Ga4Al2N3P3 (No. 8) | revTPSS (remark: doubtful) | density of states within about 0.4 eV of the Fermi energy 0.024 states/eV per atom